Formula & System & Functional & Result \\
\hline
gaseous Sc(SMe)3 & name: tris(methanethiolato)scandium & ωB97M-V//ωB97X-D3(BJ) & ΔE for cation relaxation from the neutral equilibrium structure to a rearranged structure -0.77 eV; change in anion energy upon geometry optimization from the neutral structure -0.36 eV \\
gaseous Y(NH2)(NEtMe)2 & name: amidobis(ethylmethylamido)yttrium & ωB97M-V//ωB97X-D3(BJ) & ΔE for cation relaxation from the neutral equilibrium structure to a rearranged structure -0.62 eV \\